1. C4H14Cl4HgN2 (P21/c): r2SCAN+rVV10 band gap pressure coefficient -57.8 meV/GPa, theoretical hydrostatic deformation potential of the gap (dE_g/dlnV) 1.25 eV, theoretical derivative of the smallest direct gap with respect to ln V 0.92 eV, hydrostatic bulk modulus 21.6 GPa
2. ZnBe3Se4 (P-43m): DFT-r2SCAN band gap pressure coefficient -24.8 meV/GPa, theoretical hydrostatic deformation potential of the gap (dE_g/dlnV) 1.88 eV, theoretical derivative of the smallest direct gap with respect to ln V 1.88 eV, hydrostatic bulk modulus 75.8 GPa